Computed values

* MgTi₃C in Pm-3m, #221, Sn incorporated on the Mg sublattice, site fraction 1/8: hybrid DFT (HSE06) density of states N(E) averaged over approximately EF ± 0.4 eV 0.428 states/eV per atom
* Ti₂W₂C₃ in R3m, #160, neutral missing C atom (next to 6 Ti), calculated in a cell of 28 atoms: DFT (r2SCAN) average nearest-neighbor outward relaxation at the defect site 0.072 Å, largest host-atom relaxation distance 0.215 Å
* Hf₉Se₂S₁₆ in R3m, #160, distant dopant pair: PET-OMat-S (machine-learned potential) (remark: doubtful: it includes the strain energy of another functional's geometry) pair association energy (negative favors association) -0.002 eV
* CuAl₇ in P4/mmm, #123, neutral missing Al atom (site 1 of 4), calculated in a cell of 32 atoms: hybrid DFT (HSE06) density of states N(E) averaged over approximately EF ± 0.4 eV 0.331 states/eV per atom
* CaRhFeAsP in C2, #5: optB86b-vdW density of states N(E) averaged over approximately EF ± 0.4 eV 0.578 states/eV per atom
* FeRh5Pt4 in P4/mmm, Ni substituting for Pt (site 2 of 2), 25% Ni: DFT (PBEsol) (remark: not the ground state) a-axis lattice constant 2.691 Å, c-axis length 18.55 Å, average distance from the dopant site to its 12 nearest neighbors 2.587 Å, atomic volume change ΔΩ/Ω0 -3.272 %
* Re3As7 in Im-3m, Sb substituting for As (next to 1 As and 3 Re), 1 in 28: revTPSS (remark: doubtful: it includes the strain energy of another functional's geometry) substitutional energy 0.42 eV
* Mg₄ZrNb₃N₈ in R-3m, #166, neutral N self-interstitial, calculated in a cell of 32 atoms: DFT (r2SCAN) largest host-atom relaxation distance 0.885 Å